Relaxed structures from a DFT study of a Si vacancy near the interface of SiO2 on 4H-SiC(1-100)

They can include metastable forms and reference structures, such as a clean host or a free molecule. Learned potentials proposed many of the starting structures, and made any amorphous part.

A periodic cell (C80H4O69Si111, net moment 2 μB), relaxed in r2SCAN:
264
Lattice="12.3112 0 0 0 10.0772 0 -0.1149 0.7693 25.09" pbc="T T T"
C 4.601 7.188 0.141
Si 7.615 5.157 0.176
Si 4.523 5.274 0.171
C 7.752 7.063 0.196
C 1.484 7.18 0.231
H 3.026 10.032 0.178
Si 10.741 5.138 0.343
Si 1.472 5.289 0.311
C 10.734 7.03 0.36
C 6.068 4.571 1.049
Si 6.155 7.767 1.047
Si 6.088 2.688 1.14
Si 3.019 2.778 1.128
C 9.144 4.535 1.122
Si 3.05 7.76 1.121
Si 12.286 2.647 1.16
Si 9.176 2.691 1.225
C 12.292 4.532 1.171
C 3.027 4.673 1.183
Si 9.205 7.752 1.189
Si 12.273 7.756 1.175
C 3.034 9.628 1.2
C 9.184 9.647 1.178
C 12.225 9.634 1.192
C 6.158 9.65 1.16
Si 1.488 0.19 2.045
Si 4.584 0.199 2.025
C 1.518 2.083 2.036
C 4.543 2.097 2.009
Si 7.656 0.184 2.09
Si 10.714 0.18 2.096
C 7.625 2.08 2.07
C 10.734 2.075 2.074
C 6.136 7.111 2.846
Si 3.034 5.246 2.945
Si 6.1 5.212 2.871
Si 9.169 5.205 2.91
Si 12.271 5.196 2.945
C 3.043 7.135 2.908
C 9.196 7.102 2.939
C 12.275 7.097 2.934
Si 1.499 2.701 3.822
Si 4.56 2.704 3.803
Si 7.64 2.699 3.831
Si 10.729 2.696 3.838
C 1.498 4.591 3.84
C 4.573 4.595 3.803
C 7.633 4.586 3.797
C 10.716 4.583 3.812
Si 1.503 7.742 3.816
Si 4.589 7.748 3.776
Si 7.652 7.729 3.802
Si 10.736 7.725 3.828
C 1.485 9.631 3.826
C 4.583 9.636 3.808
C 7.657 9.617 3.847
C 10.723 9.614 3.855
Si 3.033 0.18 4.704
Si 6.114 0.181 4.712
Si 9.191 0.173 4.739
Si 12.263 0.179 4.731
C 3.03 2.076 4.706
C 6.102 2.074 4.697
C 9.187 2.071 4.724
C 12.266 2.075 4.72
Si 1.488 5.22 5.615
Si 4.572 5.22 5.581
Si 7.644 5.216 5.58
Si 10.721 5.215 5.593
C 1.5 7.115 5.596
C 4.577 7.118 5.561
C 7.651 7.109 5.576
C 10.733 7.106 5.597
Si 3.024 2.702 6.479
Si 6.111 2.695 6.469
Si 9.192 2.694 6.501
Si 12.254 2.697 6.498
C 3.034 4.593 6.496
C 6.104 4.581 6.46
C 9.188 4.583 6.477
C 12.249 4.585 6.498
Si 3.041 7.738 6.481
Si 6.112 7.738 6.453
Si 9.192 7.73 6.474
Si 12.27 7.735 6.486
C 3.027 9.628 6.486
C 6.117 9.626 6.488
C 9.196 9.618 6.511
C 12.255 9.624 6.512
C 4.571 2.076 7.337
C 1.477 2.076 7.372
C 7.651 2.063 7.37
C 10.725 2.074 7.419
Si 1.483 10.258 7.388
Si 4.572 10.258 7.36
Si 7.662 10.253 7.388
Si 10.719 10.258 7.423
Si 6.106 5.21 8.228
C 6.113 7.106 8.21
C 9.195 7.105 8.244
Si 3.031 5.224 8.283
Si 9.191 5.207 8.26
Si 12.237 5.212 8.284
C 3.043 7.119 8.272
C 12.271 7.108 8.257
Si 1.464 2.698 9.145
Si 4.571 2.709 9.091
Si 7.652 2.67 9.149
C 7.644 4.553 9.084
Si 4.608 7.735 9.14
Si 7.652 7.743 9.098
Si 10.723 7.747 9.134
C 4.577 9.62 9.127
Si 10.721 2.676 9.222
C 1.466 4.59 9.159
C 4.586 4.6 9.167
C 10.697 4.568 9.215
Si 1.493 7.74 9.159
C 1.474 9.628 9.172
C 7.659 9.619 9.172
C 10.721 9.626 9.22
C 3.032 2.054 9.932
C 6.084 2.074 9.98
Si 3.038 10.232 10.015
Si 6.103 10.269 10.01
C 9.172 2.021 10.114
C -0.033 2.091 10.137
Si 12.262 10.265 10.121
Si 9.175 10.161 10.177
Si 7.607 5.218 10.811
C 7.463 7.047 10.772
C 10.915 7.075 10.819
Si 1.461 5.246 10.928
C 1.516 7.139 10.948
C 4.656 7.144 10.934
Si 4.622 5.251 10.974
Si 10.708 5.262 11.012
Si 3.016 2.715 11.631
Si 6.025 2.722 11.724
C 3.015 4.605 11.749
C 6.162 4.578 11.837
C 9.092 4.65 11.803
Si 3.104 7.717 11.779
Si -0.045 7.782 11.828
Si 6.202 7.84 11.83
C 3.056 9.585 11.796
C 6.127 9.719 11.785
Si 9.194 2.741 11.852
C 12.247 4.647 11.94
C -0.046 9.641 11.933
Si -0.029 2.762 11.956
C 9.146 9.694 12.175
C 4.492 2.11 12.617
C 1.598 2.059 12.678
C 7.567 2.246 12.666
Si 1.563 10.232 12.708
Si 4.562 10.295 12.664
Si 7.548 0.421 12.757
C 10.721 2.118 12.774
O 8.882 8.355 12.865
Si 10.772 10.317 12.917
O 8.633 5.144 13.132
O 3.282 6.946 13.233
O 12.163 7.113 13.321
O 6.511 7.515 13.439
Si 7.098 4.581 13.49
Si 2.968 5.358 13.453
Si 0.048 5.52 13.615
H 10.675 2.529 13.794
O 7.298 2.986 13.899
O 2.104 2.528 13.985
H 4.591 9.823 14.063
Si 3.747 2.796 14.156
O 1.537 5.293 14.188
Si 7.749 8.329 14.156
O 1.769 9.729 14.235
O 3.957 4.425 14.348
O 7.404 9.922 14.279
O 10.896 9.832 14.479
O 11.373 5.094 14.823
O 6.471 5.229 14.786
O 4.229 2.12 15.518
O 2.973 7.792 15.723
O 7.992 7.861 15.692
Si 1.891 9.013 15.674
O 0.384 8.492 16.002
Si 11.341 9.392 15.98
Si 11.43 4.68 16.386
Si 6.182 5.183 16.362
O 11.134 3.087 16.457
O 5.24 6.477 16.629
O 2.398 10.129 16.748
O 10.152 8.651 16.753
O 11.7 0.607 16.855
Si 4.097 7.574 16.886
Si 4.28 2.873 16.952
O 5.573 3.817 16.983
O 7.641 5.172 16.995
O 0.566 4.943 17.097
O 3.055 3.906 17.156
O 10.286 5.451 17.204
Si 8.621 8.344 17.159
O 4.73 9.065 17.188
Si 11.807 2.044 17.497
O 1.034 2.454 17.774
Si 3.668 10.188 17.767
Si 1.618 3.964 17.864
O 7.841 9.615 17.869
O 4.264 1.608 17.973
Si 8.86 5.503 17.958
O 8.626 7.108 18.245
O 3.242 7.159 18.206
O 11.076 2.154 18.925
O 8.838 4.36 19.124
O 3.208 9.634 19.224
O 1.835 4.391 19.402
Si 8.023 10.183 19.424
Si 3.317 8.043 19.565
O 9.593 9.787 19.596
O 7.886 1.769 19.727
O 4.79 7.757 20.156
Si 8.538 3.235 20.286
O 11.672 8.159 20.349
O 7.002 9.292 20.382
Si 11.282 2.167 20.531
O 2.056 7.629 20.457
Si 10.656 9.38 20.739
Si 1.204 4.353 20.887
O 11.52 0.647 21.05
O 0.198 3.092 21.017
Si 6.104 8.066 21.039
O 9.89 2.791 21.068
O 0.378 5.744 21.08
Si 0.591 7.352 21.071
O 6.923 6.672 21.224
O 7.768 4.167 21.416
O 9.646 8.981 21.931
O 2.434 4.137 21.951
Si 7.788 5.636 22.144
O 9.227 6.422 22.333
O 5.505 8.376 22.506
O 0.603 7.908 22.575
Si 9.358 7.888 23.055
O 2.931 8.957 23.101
Si 2.737 4.5 23.496
Si 1.402 8.793 23.642
Si 4.472 8.929 23.598
O 7.302 5.461 23.698
O 0.768 10.309 23.688
O 4.947 10.498 23.742
O 4.088 5.41 23.753
O 7.633 0.893 23.859
O 10.485 0.865 23.889
O 1.45 5.416 23.903
O 7.984 8.236 23.894
H 10.684 5.487 24.023
O 10.636 8.121 24.032
Si 11.974 1.035 24.565
Si 6.159 1.115 24.556
Si 9.059 1.199 24.599
O 2.849 3.253 24.572
O 5.949 2.724 24.749
O -0.104 2.655 24.768
O 9.069 2.821 24.813

A periodic cell (C80H4O69Si111, charge -1, net moment 3 μB), relaxed in r2SCAN:
264
Lattice="12.3112 0 0 0 10.0772 0 -0.1149 0.7693 25.09" pbc="T T T"
Si 7.629 5.172 0.185
Si 4.536 5.282 0.171
C 7.767 7.077 0.201
C 1.496 7.186 0.235
C 4.611 7.195 0.152
H 3.041 10.033 0.17
Si 10.756 5.146 0.346
Si 1.486 5.296 0.31
C 10.749 7.038 0.37
C 6.081 4.579 1.048
Si 6.102 2.695 1.135
Si 3.034 2.785 1.117
C 9.159 4.543 1.122
Si 3.062 7.765 1.127
Si 6.169 7.776 1.051
Si 9.19 2.699 1.222
Si 12.302 2.653 1.156
C -0.004 4.539 1.169
C 3.041 4.679 1.178
Si 9.22 7.761 1.195
Si 12.288 7.763 1.182
C 3.049 9.633 1.193
C 12.24 9.641 1.189
C 6.173 9.659 1.155
C 9.198 9.656 1.174
Si 1.505 0.197 2.04
Si 4.598 0.206 2.021
C 1.535 2.09 2.025
C 4.557 2.104 1.999
Si 7.67 0.192 2.087
Si 10.729 0.188 2.094
C 7.639 2.088 2.062
C 10.749 2.083 2.066
C 6.154 7.118 2.846
Si 6.115 5.218 2.873
Si 9.186 5.213 2.913
Si 12.289 5.202 2.946
Si 3.051 5.251 2.944
C 3.06 7.14 2.908
C 9.213 7.11 2.941
C 12.293 7.103 2.937
Si 1.519 2.707 3.815
Si 4.575 2.71 3.797
Si 7.656 2.706 3.826
Si 10.746 2.704 3.832
C 1.518 4.596 3.835
C 4.59 4.601 3.799
C 7.649 4.594 3.794
C 10.733 4.591 3.809
Si 1.522 7.748 3.819
Si 7.668 7.736 3.806
Si 10.753 7.732 3.832
Si 4.606 7.753 3.778
C 1.506 9.636 3.817
C 4.599 9.642 3.799
C 7.672 9.624 3.84
C 10.741 9.622 3.847
Si 3.052 0.184 4.701
Si 6.128 0.187 4.708
Si 9.207 0.181 4.733
Si 12.284 0.185 4.722
C 3.049 2.081 4.697
C 6.116 2.08 4.686
C 9.204 2.078 4.71
C 12.287 2.082 4.704
Si 1.51 5.225 5.614
Si 4.591 5.226 5.582
Si 7.661 5.223 5.583
Si 10.74 5.223 5.594
C 1.522 7.12 5.592
C 4.598 7.123 5.558
C 7.669 7.116 5.575
C 10.752 7.114 5.596
Si 3.045 2.704 6.476
Si 6.127 2.701 6.461
Si 9.21 2.702 6.491
Si 12.277 2.704 6.485
C 3.055 4.595 6.492
C 6.122 4.588 6.457
C 9.206 4.591 6.472
C 12.272 4.593 6.49
Si -0.02 7.741 6.485
Si 3.064 7.74 6.484
Si 6.131 7.743 6.461
Si 9.209 7.739 6.479
C -0.029 9.63 6.492
C 3.049 9.63 6.478
C 6.133 9.63 6.476
C 9.214 9.627 6.497
C 4.591 2.076 7.329
C 7.665 2.071 7.348
C 1.498 2.078 7.358
C 10.75 2.083 7.39
Si 1.506 10.26 7.382
Si 4.593 10.257 7.363
Si 7.674 10.258 7.376
Si 10.749 10.265 7.399
Si 6.126 5.22 8.233
C -0.018 7.117 8.249
C 6.138 7.113 8.215
C 9.213 7.114 8.245
Si 3.056 5.223 8.287
Si 9.21 5.218 8.263
Si 12.26 5.223 8.281
C 3.069 7.117 8.267
Si 1.485 2.696 9.136
Si 4.597 2.703 9.09
Si 7.667 2.693 9.126
C 7.658 4.571 9.082
Si 7.678 7.749 9.126
Si 10.741 7.755 9.139
C 4.599 9.613 9.126
C 7.681 9.629 9.145
Si 10.747 2.701 9.191
C 1.489 4.588 9.15
C 4.61 4.594 9.167
C 10.726 4.585 9.198
Si 1.517 7.739 9.157
Si 4.632 7.728 9.153
C 1.499 9.627 9.159
C 10.752 9.637 9.174
C 3.053 2.045 9.917
C 6.111 2.066 9.967
C 9.195 2.073 10.028
Si 3.061 10.223 10.018
Si 6.134 10.257 10.013
C -0.016 2.092 10.112
Si 9.212 10.244 10.083
Si -0.031 10.263 10.1
Si 7.631 5.214 10.832
C 7.5 7.046 10.806
C 10.924 7.069 10.82
Si 1.481 5.239 10.925
C 1.539 7.129 10.935
C 4.68 7.12 10.942
Si 4.655 5.228 10.99
Si 10.72 5.255 11.014
Si 3.036 2.697 11.619
Si 6.065 2.676 11.729
C 3.034 4.586 11.746
Si 9.207 2.689 11.813
C 9.115 4.591 11.786
Si 3.124 7.697 11.782
Si -0.028 7.769 11.821
C 3.073 9.568 11.801
C 6.143 9.683 11.777
Si -0.016 2.752 11.938
C 6.197 4.541 11.86
C -0.043 4.64 11.931
Si 6.224 7.814 11.88
C -0.028 9.626 11.9
C 9.211 9.867 11.899
C 4.511 2.083 12.598
C 1.612 2.043 12.653
C 7.595 2.142 12.659
C 10.742 2.101 12.73
Si 1.563 10.216 12.697
Si 4.594 10.268 12.663
Si 7.633 10.341 12.736
Si 10.751 10.282 12.838
O 8.696 4.973 13.144
O 3.28 6.924 13.24
O 12.248 7.103 13.315
Si 7.154 4.489 13.523
Si 2.982 5.332 13.455
O 6.445 7.502 13.478
Si 0.068 5.507 13.614
O 9.118 7.712 13.739
H 10.682 2.501 13.752
O 7.294 2.877 13.899
O 2.12 2.515 13.957
Si 3.764 2.771 14.127
H 4.609 9.811 14.066
O 1.554 5.242 14.196
O 1.716 9.707 14.229
O 3.996 4.399 14.331
O 7.511 9.783 14.25
Si 7.745 8.134 14.366
O 10.875 9.931 14.431
O 11.378 5.075 14.806
O 6.631 5.144 14.871
O 4.198 2.079 15.498
Si 1.738 8.999 15.676
O 2.775 7.744 15.759
Si 11.166 9.418 15.934
O 7.555 7.878 15.995
O 0.218 8.521 15.992
Si 11.322 4.683 16.369
Si 6.107 5.179 16.387
O 11.018 3.091 16.467
O 5.054 6.409 16.479
O 9.924 8.703 16.646
Si 3.979 7.538 16.838
O 2.265 10.108 16.756
O 11.513 0.594 16.895
Si 4.196 2.852 16.918
O 5.484 3.797 16.968
O 2.95 3.873 17.089
O 0.439 4.935 17.14
O 10.121 5.456 17.107
O 4.609 9.04 17.106
O 7.415 5.275 17.287
Si 8.46 8.374 17.252
Si 11.695 2.04 17.494
O 0.938 2.43 17.729
Si 3.573 10.167 17.721
Si 1.528 3.936 17.831
O 4.159 1.59 17.943
Si 8.793 5.56 18.025
O 7.753 9.667 18.004
O 3.247 7.12 18.234
O 8.662 7.163 18.369
O 11.034 2.2 18.957
O 8.893 4.396 19.179
O 3.174 9.618 19.2
O 1.808 4.347 19.371
Si 8.019 10.233 19.52
Si 3.338 8.041 19.563
O 9.598 9.837 19.636
O 7.887 1.815 19.807
O 4.825 7.813 20.149
Si 8.564 3.272 20.331
O 11.709 8.191 20.343
O 2.101 7.627 20.495
O 7.027 9.346 20.515
Si 11.282 2.192 20.554
Si 10.684 9.404 20.743
Si 1.21 4.36 20.868
O 0.204 3.108 21.045
O 11.548 0.67 21.059
O 9.904 2.814 21.13
O 0.394 5.759 21.055
Si 0.618 7.366 21.068
Si 6.118 8.089 21.073
O 6.938 6.692 21.235
O 7.773 4.191 21.452
O 2.45 4.166 21.933
O 9.692 8.988 21.944
Si 7.8 5.663 22.16
O 9.244 6.436 22.347
O 5.495 8.336 22.541
O 0.612 7.908 22.579
Si 9.383 7.902 23.064
O 2.937 8.969 23.113
Si 2.749 4.516 23.483
Si 1.407 8.797 23.646
Si 4.475 8.931 23.616
O 4.101 5.426 23.748
O 7.308 5.485 23.709
O 0.776 10.313 23.685
O 4.965 10.498 23.735
O 7.648 0.903 23.855
O 10.498 0.874 23.887
O 1.462 5.428 23.898
O 8.006 8.251 23.899
H 10.7 5.5 24.026
O 10.659 8.132 24.044
Si 11.986 1.042 24.563
Si 6.173 1.12 24.552
Si 9.072 1.208 24.598
O 2.863 3.267 24.557
O 5.962 2.73 24.742
O -0.089 2.661 24.762
O 9.082 2.831 24.808

A periodic cell (C80H4O69Si111, charge +2), relaxed in r2SCAN:
264
Lattice="12.3112 0 0 0 10.0772 0 -0.1149 0.7693 25.09" pbc="T T T"
C 4.616 7.196 0.144
Si 7.626 5.166 0.176
Si 4.535 5.281 0.164
C 7.763 7.072 0.202
C 1.5 7.189 0.235
H 3.046 10.04 0.174
Si 10.755 5.15 0.341
Si 1.488 5.299 0.309
C 10.745 7.043 0.361
Si 6.169 7.778 1.046
Si 6.102 2.7 1.138
Si 3.034 2.791 1.124
C 9.158 4.549 1.129
C 6.081 4.583 1.056
Si 3.068 7.771 1.116
Si 9.19 2.705 1.225
Si 12.301 2.66 1.155
C -0.005 4.545 1.176
C 3.043 4.684 1.187
Si 9.217 7.765 1.188
Si 12.287 7.769 1.167
C 3.052 9.639 1.198
C 12.24 9.647 1.191
C 6.173 9.662 1.161
C 9.197 9.661 1.178
Si 1.505 0.204 2.032
Si 4.601 0.213 2.017
C 1.533 2.096 2.035
C 4.559 2.111 2.014
Si 7.67 0.199 2.084
Si 10.728 0.195 2.087
C 7.639 2.095 2.076
C 10.748 2.09 2.077
Si 6.117 5.228 2.871
Si 9.185 5.222 2.909
Si 12.288 5.211 2.941
Si 3.056 5.262 2.943
C 3.068 7.15 2.918
C 6.157 7.127 2.86
C 9.212 7.118 2.95
C 12.291 7.112 2.94
Si 1.519 2.717 3.811
Si 4.578 2.723 3.799
Si 7.656 2.719 3.829
Si 10.746 2.714 3.832
C 1.518 4.606 3.842
C 4.594 4.614 3.816
C 7.651 4.607 3.811
C 10.732 4.602 3.821
Si 7.672 7.748 3.807
Si 10.752 7.743 3.824
Si 1.524 7.758 3.805
Si 4.615 7.766 3.781
C 1.506 9.646 3.822
C 4.602 9.653 3.81
C 7.673 9.636 3.853
C 10.739 9.631 3.856
Si 3.052 0.198 4.69
Si 6.129 0.203 4.705
Si 9.207 0.195 4.728
Si 12.284 0.196 4.71
C 3.049 2.093 4.707
C 6.119 2.097 4.707
C 9.204 2.092 4.732
C 12.285 2.091 4.716
Si 1.515 5.235 5.604
Si 4.598 5.243 5.585
Si 7.663 5.239 5.586
Si 10.74 5.235 5.59
C 1.528 7.13 5.598
C 4.616 7.14 5.591
C 7.68 7.132 5.608
C 10.752 7.127 5.615
Si 3.045 2.719 6.468
Si 6.125 2.727 6.467
Si 9.209 2.72 6.496
Si 12.28 2.711 6.479
C 3.058 4.61 6.501
C 6.129 4.615 6.49
C 9.208 4.611 6.499
C 12.271 4.6 6.497
Si -0.01 7.754 6.465
Si 3.069 7.758 6.471
Si 6.152 7.767 6.487
Si 9.216 7.761 6.486
C -0.03 9.639 6.5
C 3.049 9.645 6.483
C 9.209 9.646 6.518
C 6.135 9.654 6.493
C 4.589 2.099 7.342
Si 4.587 10.282 7.35
C 1.498 2.089 7.367
C 7.665 2.115 7.386
C 10.75 2.091 7.415
Si 1.508 10.274 7.365
Si 7.666 10.296 7.37
Si 10.75 10.269 7.386
Si -0.032 5.222 8.26
Si 3.061 5.235 8.276
Si 9.206 5.239 8.267
Si 6.129 5.251 8.253
C -0.002 7.119 8.256
C 3.077 7.131 8.274
C 6.18 7.144 8.294
C 9.236 7.133 8.315
Si 1.488 2.703 9.127
Si 4.585 2.729 9.086
Si 10.793 7.748 9.085
Si 1.535 7.756 9.137
Si 4.63 7.762 9.137
C 4.588 9.642 9.129
Si 7.66 2.735 9.156
Si 10.75 2.7 9.193
C 1.491 4.595 9.153
C 4.61 4.618 9.185
C 10.726 4.612 9.216
C 7.667 4.656 9.16
Si 7.713 7.812 9.191
C 1.495 9.637 9.159
C 10.752 9.607 9.205
C 7.661 9.673 9.155
C 3.047 2.069 9.932
C 6.1 2.107 9.987
Si 3.048 10.252 10.007
Si 6.101 10.305 10.002
C -0.022 2.088 10.118
C 9.197 2.068 10.067
Si 9.192 10.232 10.057
Si -0.028 10.27 10.078
O 10.997 7.036 10.749
Si 1.491 5.225 10.914
Si 7.659 5.317 10.914
C 1.523 7.123 10.935
C 4.665 7.14 10.925
Si 4.637 5.242 10.988
Si 10.753 5.224 10.987
C 7.789 7.33 11.101
Si 3.015 2.72 11.63
Si 6.04 2.729 11.729
Si 9.216 2.723 11.812
C 3.024 4.611 11.764
C 9.146 4.68 11.835
Si -0.006 7.746 11.763
Si 3.106 7.729 11.78
C 3.038 9.593 11.792
C 6.069 9.736 11.787
Si -0.045 2.715 11.931
C 6.213 4.605 11.877
C 12.248 4.63 11.913
Si 6.082 7.871 11.882
C 9.1 9.489 11.862
C 12.22 9.58 11.868
C 8.509 8.165 12.116
C 4.489 2.145 12.626
C 7.604 2.186 12.629
C 1.581 2.049 12.662
C 10.692 2.011 12.732
Si 1.531 10.209 12.703
Si 4.526 10.335 12.679
Si 7.544 10.403 12.707
Si 10.691 10.187 12.838
O 8.686 5.113 13.18
O 3.291 6.965 13.226
O 11.954 7.048 13.18
Si 7.147 4.512 13.541
Si 2.953 5.385 13.464
O 6.277 7.509 13.494
Si -0.008 5.49 13.598
H 10.635 2.374 13.771
O 7.386 2.903 13.883
O 2.067 2.537 13.962
O 1.494 5.383 14.147
H 4.576 9.855 14.074
Si 3.709 2.813 14.17
Si 7.632 8.153 14.168
O 1.708 9.686 14.216
O 7.561 9.789 14.211
O 3.913 4.441 14.37
O 10.756 9.671 14.376
O 6.518 5.145 14.829
O 11.335 5.056 14.796
O 4.18 2.1 15.507
O 2.875 7.738 15.719
O 7.884 7.76 15.713
Si 1.81 8.969 15.674
O 0.288 8.449 15.932
Si 11.243 9.344 15.92
O 11.04 3.074 16.448
Si 11.359 4.658 16.381
Si 6.123 5.143 16.401
O 5.159 6.435 16.551
O 11.607 0.612 16.698
O 10.059 8.616 16.694
O 2.308 10.081 16.745
Si 4.024 7.528 16.87
Si 4.205 2.835 16.96
O 5.503 3.772 16.983
O 2.982 3.874 17.124
O 0.496 4.919 17.082
O 7.538 5.161 17.107
O 10.195 5.453 17.138
O 4.65 9.028 17.136
Si 8.552 8.304 17.178
Si 11.736 2.005 17.452
O 0.966 2.42 17.703
Si 1.549 3.929 17.848
Si 3.595 10.137 17.759
O 7.792 9.588 17.864
O 4.178 1.561 17.958
Si 8.82 5.48 17.991
O 3.216 7.103 18.207
O 8.6 7.088 18.273
O 11.05 2.062 18.899
O 8.867 4.326 19.133
O 3.161 9.573 19.212
O 1.784 4.348 19.381
Si 8.006 10.155 19.429
Si 3.297 7.986 19.573
O 9.574 9.731 19.572
O 7.881 1.74 19.727
O 4.78 7.724 20.145
Si 8.541 3.202 20.298
O 11.65 8.103 20.355
O 6.986 9.263 20.377
Si 11.277 2.11 20.51
O 2.042 7.566 20.466
Si 10.638 9.334 20.725
Si 1.182 4.313 20.885
O 0.192 3.038 20.99
Si 6.093 8.035 21.035
O 11.517 10.669 21.026
O 9.895 2.742 21.059
O 0.355 5.7 21.098
Si 0.574 7.308 21.086
O 6.918 6.644 21.224
O 7.784 4.147 21.425
O 2.42 4.118 21.948
O 9.626 8.974 21.927
Si 7.791 5.62 22.149
O 9.224 6.416 22.346
O 5.499 8.357 22.5
O 0.604 7.894 22.58
Si 9.35 7.887 23.057
O 2.939 8.956 23.101
Si 2.742 4.498 23.487
Si 1.408 8.793 23.633
Si 4.48 8.931 23.592
O 7.306 5.454 23.708
O 0.775 10.309 23.684
O 4.964 10.497 23.739
O 4.093 5.412 23.751
O 7.647 0.905 23.857
O 10.498 0.877 23.885
O 1.461 5.418 23.908
O 7.98 8.244 23.901
H 10.697 5.49 24.026
O 10.63 8.132 24.033
Si 6.171 1.123 24.549
Si 11.988 1.045 24.555
Si 9.072 1.213 24.592
O 2.861 3.259 24.575
O -0.09 2.664 24.769
O 5.96 2.732 24.753
O 9.082 2.834 24.817
